According to r²SCAN+rVV10, Se$_{2}$S [C2] has a F$_{vib}$ including zero-point energy at 50 K of 29 meV atom⁻¹, a F$_{vib}$ including zero-point energy at 100 K of 23 meV atom⁻¹, a F$_{vib}$ including zero-point energy at 200 K of -1 meV atom⁻¹, a F$_{vib}$ including zero-point energy at 298 K of -36 meV atom⁻¹, a F$_{vib}$ including zero-point energy at 600 K of -185 meV atom⁻¹ and a F$_{vib}$ including zero-point energy at 1000 K of -441 meV atom⁻¹.
At the r²SCAN+rVV10 level, In$_{2}$GeTe [I$\bar{4}$2d] shows a F$_{vib}$ including zero-point energy at 50 K of 21 meV atom⁻¹, a F$_{vib}$ including zero-point energy at 100 K of 14 meV atom⁻¹, a F$_{vib}$ including zero-point energy at 200 K of -14 meV atom⁻¹, a F$_{vib}$ including zero-point energy at 298 K of -53 meV atom⁻¹, a F$_{vib}$ including zero-point energy at 600 K of -218 meV atom⁻¹ and a F$_{vib}$ including zero-point energy at 1000 K of -497 meV atom⁻¹.
According to r²SCAN, langasite-type Ba$_{3}$Zn$_{3}$TeO$_{14}$P$_{2}$ has a F$_{vib}$ including zero-point energy at 50 K of 72 meV atom⁻¹, a F$_{vib}$ including zero-point energy at 100 K of 69 meV atom⁻¹, a F$_{vib}$ including zero-point energy at 200 K of 58 meV atom⁻¹, a F$_{vib}$ including zero-point energy at 298 K of 38 meV atom⁻¹, a F$_{vib}$ including zero-point energy at 600 K of -55 meV atom⁻¹ and a F$_{vib}$ including zero-point energy at 1000 K of -233 meV atom⁻¹.
According to r²SCAN, alpha-hafnium oxide phosphate has a F$_{vib}$ including zero-point energy at 50 K of 90 meV atom⁻¹, a F$_{vib}$ including zero-point energy at 100 K of 88 meV atom⁻¹, a F$_{vib}$ including zero-point energy at 200 K of 80 meV atom⁻¹, a F$_{vib}$ including zero-point energy at 298 K of 66 meV atom⁻¹, a F$_{vib}$ including zero-point energy at 600 K of -10 meV atom⁻¹ and a F$_{vib}$ including zero-point energy at 1000 K of -161 meV atom⁻¹.